Computed values

Compound & Symmetry & Functional & Remark & Formation energy [eV atom⁻¹] \\
\hline
Hg3Se2Te & Imm2 & DFT (LDA) & - & -0.18 \\
Ti3Ta3Al2C4 & P3m1 & DFT-PBEsol & - & -0.76 \\
HfTiSi2O8 & I-4m2 & DFT (LDA) & doubtful: it includes the strain energy of another functional's geometry & -3.39 \\
In4Ga4SSe7 & P3m1 & r2SCAN+D4 & doubtful: it includes the strain energy of another functional's geometry & -0.66 \\